Computed values

DFT-r2SCAN gives substitutional Ge on the Si site at a pure-edge threading dislocation (b = a) in CSi [P6_3mc, No. 186] (4H crystal, dislocation running along [0001], b = 1/3⟨11-20⟩, plane of glide (1-100), energetically preferred core of those found, line coverage of one defect per 10.1 Å) (remark: not checked against measurements) a +1/0 charge-state transition energy at the dislocation core, referenced to the bulk valence band edge of 0.76 eV and a 0/-1 charge-state transition energy at the dislocation core, referenced to the bulk valence band edge of 1.12 eV.
DFT-r2SCAN predicts that substitutional Sb on the Al site at the Al-core 90° Shockley partial in AlSb [F-43m, No. 216] (Burgers vector 1/6⟨112⟩, line along ⟨110⟩, glide plane (111), core structure: glide set, with the double-period reconstruction, one defect per 17.5 Å of line) (remark: not checked against measurements) has a charge transition level ε(+2/+1) in the bulk, relative to the VBM of 0.28 eV and a charge transition level ε(+1/0) in the bulk, relative to the VBM of 0.71 eV.
HSE06 on r2SCAN geometries predicts that Ag_Si at the 30° Shockley partial in Si [Fd-3m, No. 227] (Burgers vector 1/6⟨112⟩, line along ⟨110⟩, glide plane (111), core structure: glide set, with its core atoms paired along the line, one defect per 15.4 Å of line) (remark: not checked against measurements) has a charge transition level ε(-1/-2) in the bulk, relative to the VBM of 1.13 eV.